compound, case, functional, remark, result
amorphous Si3N4 with 4.3 NH2 and 4.3 NH per nm², "reaction APTES → C9H22NO3Si* + H* (by N-H scission, opening one of the surface's Si-N bonds; APTES = (3-aminopropyl)triethoxysilane), 1.16 nm² cell, gas at 10 Pa", transition-state theory on optB88-vdW//r2SCAN+rVV10, "r2SCAN+rVV10 missed its lab check on sticking probabilities; crowded by its periodic images; its edge-sharing tetrahedra may be unusually reactive; one patch of a glass that a learned potential made; the product can fall back, so it assumes a further step that takes 1 s; the slab has a lower form", "log10 of the net turnover frequency in s⁻¹ at 150 °C, neglecting competing reactions -1.1; log10 of the net turnover frequency in s⁻¹ at 250 °C, neglecting competing reactions -3.2; log10 of the net turnover frequency in s⁻¹ at 350 °C, neglecting competing reactions -5.2; log10 of the net turnover frequency in s⁻¹ at 450 °C, neglecting competing reactions -6.7"
amorphous SiO2 with 4.1 OH per nm², "reaction [C4H9O3P]H* + MoF6 → [C4H9O3P]MoF5* + HF at a full inhibitor layer of butylphosphonic acid (bound by BuPO3H2 + OH* → PC4H10O3* + H2O; 3.4 per nm²), less one molecule per cell,, 1.45 nm² cell, gas at 10 Pa", transition-state theory on optB88-vdW//r2SCAN+rVV10, "not checked against measurements; a higher saddle may lie on the way; from a constrained structure, not a true saddle; one patch of a glass that a learned potential made; the products lie above the transition state; the separated products may be too high; the slab has a lower form; the top may be a constrained point on the way into the layer; with estimated vibrations", "log10 of the net turnover frequency in s⁻¹ at 250 °C, neglecting competing reactions 1.4; log10 of the net turnover frequency in s⁻¹ at 400 °C, neglecting competing reactions 0.9; log10 of the net turnover frequency in s⁻¹ at 550 °C, neglecting competing reactions 0.6"
clean (110) facet of W, "reaction [S]* + Hf(OiPr)4 → OiPr* + [S]Hf(OiPr)3 (Hf(OiPr)4 = tetraisopropoxohafnium) at a full inhibitor layer of butanethiol (bound by BuSH → C4H9* + S* + ½ H2; 2.7 per nm²), less one molecule per cell,, 1.48 nm² cell, gas at 10 Pa", transition-state theory on r2SCAN+rVV10, not checked against measurements; no saddle was found; the products lie above the transition state; with estimated vibrations, "log10 of the net turnover frequency in s⁻¹ at 150 °C, neglecting competing reactions -51.3; log10 of the net turnover frequency in s⁻¹ at 250 °C, neglecting competing reactions -37.5; log10 of the net turnover frequency in s⁻¹ at 350 °C, neglecting competing reactions -29.1"
a-Al2O3 (7.2 OH/nm²), "reaction O-H* + MoO2Cl2 → O-MoO2Cl* + HCl at a full inhibitor layer of hexanethiol (bound by HexSH + OH* → C6H13S* + H2O; 4.5 per nm²), less one molecule per cell,, 1.11 nm² cell, gas at 10 Pa", transition-state theory on optB88-vdW//r2SCAN+rVV10, "not checked against measurements; from a constrained structure, not a true saddle; one patch of a glass that a learned potential made; the separated products may be too high; the slab has a lower form; with estimated vibrations", "log10 of the net turnover frequency in s⁻¹ at 250 °C, neglecting competing reactions -4.8; log10 of the net turnover frequency in s⁻¹ at 400 °C, neglecting competing reactions -3.8; log10 of the net turnover frequency in s⁻¹ at 550 °C, neglecting competing reactions -3.1"
clean (0001) facet of Ru, "reaction [CH2O3S]H* + RuO4 → [CH2O3S]ORuO2(OH)* at a full inhibitor layer of methanesulfonic acid (bound by MeSO3H → CH3SO3* + ½ H2; 5.7 per nm²), 1.57 nm² cell, gas at 10 Pa", transition-state theory on rev-vdW-DF2//r2SCAN+rVV10, "not checked against measurements; each molecule is taken to wait as the bound ion; the adsorbed precursor is ionized, so this holds only at about one per cell; with estimated vibrations", "log10 of the net turnover frequency in s⁻¹ at 150 °C, neglecting competing reactions -5.7; log10 of the net turnover frequency in s⁻¹ at 250 °C, neglecting competing reactions -2.5; log10 of the net turnover frequency in s⁻¹ at 350 °C, neglecting competing reactions -1.2"
a-HfO2 (6.7 OH/nm²), "reaction [C4H9O3P]H* + HfCl4 → [C4H9O3P]HfCl3* + HCl at a full inhibitor layer of butylphosphonic acid (bound by BuPO3H2 + OH* → PC4H10O3* + H2O; 3.3 per nm²), less one molecule per cell,, 1.19 nm² cell, gas at 10 Pa", transition-state theory on r2SCAN+rVV10, not checked against measurements; one patch of a glass that a learned potential made; the reference layer relaxed to a lower form; with estimated vibrations, "log10 of the net turnover frequency in s⁻¹ at 150 °C, neglecting competing reactions 2.4; log10 of the net turnover frequency in s⁻¹ at 250 °C, neglecting competing reactions 4.0; log10 of the net turnover frequency in s⁻¹ at 350 °C, neglecting competing reactions 4.1"